First-principles data

VSnS₄ [Cmmm], at 3 GPa; DFT (PBEsol); magnetic moment 0.17 μB/atom